r2SCAN run on Mo₂TmNaO₈ (P4/nnc), (212)-oriented surface finished: surface energy γ = 0.5 J m-2
r2SCAN+rVV10 run on In₂AgAsSe₂ (I-4m2), neutral Se-site vacancy, Se-rich limit finished: E_form = 2.4 eV